DFT results

| compound | method | remark | result |
|---|---|---|---|
| glassy Si:H (12 at.% H, density 2.144 g/cm³) | r²SCAN+rVV10 | a learned potential made the glass | constant-volume specific heat (harmonic approximation, 500 K) 0.882 J/(g K); constant-volume specific heat (harmonic approximation, 600 K) 0.910 J/(g K) |
| amorphous Hf53Sr30Sc17 oxide | r²SCAN+rVV10 | a learned potential made the glass | constant-volume specific heat (harmonic approximation, 500 K) 0.383 J/(g K); constant-volume specific heat (harmonic approximation, 600 K) 0.394 J/(g K) |
| glassy germanium-arsenic-selenium (34 at.% Ge, 15 at.% As and 51 at.% Se) | r²SCAN+rVV10 | a learned potential made the glass | constant-volume specific heat (harmonic approximation, 100 K) 0.221 J/(g K); constant-volume specific heat (harmonic approximation, 150 K) 0.267 J/(g K); constant-volume specific heat (harmonic approximation, 200 K) 0.290 J/(g K); constant-volume specific heat (harmonic approximation, 250 K) 0.302 J/(g K); constant-volume specific heat (harmonic approximation, 300 K) 0.309 J/(g K); constant-volume specific heat (harmonic approximation, 400 K) 0.317 J/(g K) |
| glassy ZTO (Sn:Zn = 73:27) | r²SCAN+rVV10 | a learned potential made the glass | constant-volume specific heat (harmonic approximation, 500 K) 0.462 J/(g K); constant-volume specific heat (harmonic approximation, 600 K) 0.477 J/(g K) |
| glassy Al20.1Si10.8P5O64.2 | r²SCAN+rVV10 | a learned potential made the glass; the cells have voids | constant-volume specific heat (harmonic approximation, 100 K) 0.251 J/(g K); constant-volume specific heat (harmonic approximation, 150 K) 0.410 J/(g K); constant-volume specific heat (harmonic approximation, 200 K) 0.548 J/(g K); constant-volume specific heat (harmonic approximation, 250 K) 0.663 J/(g K); constant-volume specific heat (harmonic approximation, 300 K) 0.757 J/(g K); constant-volume specific heat (harmonic approximation, 400 K) 0.895 J/(g K) |
| glassy silver-tellurium-selenium (6 at.% Ag, 87 at.% Te and 7 at.% Se) | r²SCAN+rVV10 | a learned potential made the glass | constant-volume specific heat (harmonic approximation, 100 K) 0.174 J/(g K); constant-volume specific heat (harmonic approximation, 150 K) 0.189 J/(g K); constant-volume specific heat (harmonic approximation, 200 K) 0.195 J/(g K); constant-volume specific heat (harmonic approximation, 250 K) 0.197 J/(g K); constant-volume specific heat (harmonic approximation, 300 K) 0.199 J/(g K); constant-volume specific heat (harmonic approximation, 400 K) 0.200 J/(g K) |
| amorphous In85Ge15 oxide | r²SCAN+rVV10 | a learned potential made the glass | constant-volume specific heat (harmonic approximation, 500 K) 0.434 J/(g K); constant-volume specific heat (harmonic approximation, 600 K) 0.447 J/(g K) |
| glassy Al22.3Si9.2Ca8.4O60.2 | r²SCAN+rVV10 | a learned potential made the glass | constant-volume specific heat (harmonic approximation, 500 K) 0.961 J/(g K); constant-volume specific heat (harmonic approximation, 600 K) 1.01 J/(g K) |